First-principles data

With transition-state theory on r2SCAN+rVV10, we obtain for the reaction Ru(PhEt)(Et-chd) → Ru(PhEt)* + Et-chd* (Ru(PhEt)(Et-chd) = (1-ethyl-1,4-cyclohexadiene)(ethylbenzene)ruthenium) at a full inhibitor layer of 3-hexyne (bound by hexyne → C6H9* + ½ H2; 2.7 per nm²) on Cu(111) (clean surface) (1.48 nm² cell, gas at 10 Pa) (remark: not checked against measurements; a surface atom is drawn up, over an unknown barrier; from a constrained structure, not a true saddle; the final products' energy is unknown; with estimated vibrations) a log₁₀ of the net reaction rate per surface site (s⁻¹) at 150 °C, side reactions ignored of -38.9, a log₁₀ of the net reaction rate per surface site (s⁻¹) at 250 °C, side reactions ignored of -31.3 and a log₁₀ of the net reaction rate per surface site (s⁻¹) at 350 °C, side reactions ignored of -26.2. Calculations on the reaction Si-H* + Ru(PhEt)(Et-chd) → Si-Ru(Et-chd)(PhEt·H)* (Ru(PhEt)(Et-chd) = (1-ethyl-1,4-cyclohexadiene)(ethylbenzene)ruthenium) on α-cristobalite SiO2(101) surface with 4.9 Si-H groups per nm² (1.63 nm² cell, gas at 10 Pa) with transition-state theory on r2SCAN+rVV10 (remark: this method missed its lab check on sticking probabilities; a lower path may exist; the path runs on past a lower product; the product can fall back, so it assumes a further step that takes 1 s; with estimated vibrations) yield a log₁₀ of the net reaction rate per surface site (s⁻¹) at 150 °C, side reactions ignored of -20.1, a log₁₀ of the net reaction rate per surface site (s⁻¹) at 250 °C, side reactions ignored of -18.8, a log₁₀ of the net reaction rate per surface site (s⁻¹) at 350 °C, side reactions ignored of -18.0 and a log₁₀ of the net reaction rate per surface site (s⁻¹) at 450 °C, side reactions ignored of -17.3. Calculations on the reaction [C4H9S]* + ZnEt2 → Et* + [C4H9S]ZnEt (ZnEt2 = diethylzinc) at a full inhibitor layer of butanethiol (bound by BuSH + OH* → C4H9S* + H2O; 3.3 per nm²), less one molecule per cell, on a-HfO2 with an OH site density of 6.7 sites/nm² (1.19 nm² cell, gas at 10 Pa) with transition-state theory on r2SCAN+rVV10 (remark: not checked against measurements; one patch of a glass that a learned potential made; the product can fall back, so it assumes a further step that takes 1 s; with estimated vibrations) yield a log₁₀ of the net reaction rate per surface site (s⁻¹) at 150 °C, side reactions ignored of -15.0, a log₁₀ of the net reaction rate per surface site (s⁻¹) at 250 °C, side reactions ignored of -12.9 and a log₁₀ of the net reaction rate per surface site (s⁻¹) at 350 °C, side reactions ignored of -10.1. With transition-state theory on r2SCAN+rVV10, we obtain for the reaction Ru(tmm)(CO)3 → Ru(tmm)(CO)2* + CO* (Ru(tmm)(CO)3 = tricarbonyl(trimethylenemethane)ruthenium) at a full inhibitor layer of benzoic acid (bound by PhCOOH → C7H5O2* + ½ H2; 5.6 per nm²) on bare TiN(100) (1.78 nm² cell, gas at 10 Pa) (remark: not checked against measurements; a surface atom is drawn up, over an unknown barrier; from a constrained structure, not a true saddle; the final products' energy is unknown; with estimated vibrations) a log₁₀ of the net reaction rate per surface site (s⁻¹) at 150 °C, side reactions ignored of -79.2, a log₁₀ of the net reaction rate per surface site (s⁻¹) at 250 °C, side reactions ignored of -64.5 and a log₁₀ of the net reaction rate per surface site (s⁻¹) at 350 °C, side reactions ignored of -54.5. Calculations on the reaction Hf(NMe2)4 → C8H23HfN4* + H* (by C-H scission; Hf(NMe2)4 = tetrakis(dimethylamido)hafnium) at a full inhibitor layer of pinacolborane (bound by HBpin → BC6H12O2* + ½ H2; 2.7 per nm²), less one molecule per cell, on bare W(110) (1.48 nm² cell, gas at 10 Pa) with transition-state theory on rev-vdW-DF2//r2SCAN+rVV10 (remark: not checked against measurements; assumes that the H is carried off; other bonds change too; with estimated vibrations) yield a log₁₀ of the net reaction rate per surface site (s⁻¹) at 150 °C, side reactions ignored of -2.2, a log₁₀ of the net reaction rate per surface site (s⁻¹) at 250 °C, side reactions ignored of -3.1 and a log₁₀ of the net reaction rate per surface site (s⁻¹) at 350 °C, side reactions ignored of -3.6. Calculations on the reaction Ru(EtCp)2 → C14H17Ru* + H* (by C-H scission; Ru(EtCp)2 = bis(ethylcyclopentadienyl)ruthenium) at a full inhibitor layer of imidazole (bound by imidazole → C3H3N2* + ½ H2; 4.4 per nm²) on Ru(0001) (clean surface) (1.57 nm² cell, gas at 10 Pa) with transition-state theory on r2SCAN+rVV10 (remark: not checked against measurements; assumes that the H is carried off; the inhibitors move aside, over an unknown barrier; the top may be a constrained point on the way into the layer; with estimated vibrations) yield a log₁₀ of the net reaction rate per surface site (s⁻¹) at 150 °C, side reactions ignored of -16.2, a log₁₀ of the net reaction rate per surface site (s⁻¹) at 250 °C, side reactions ignored of -13.4 and a log₁₀ of the net reaction rate per surface site (s⁻¹) at 350 °C, side reactions ignored of -11.5.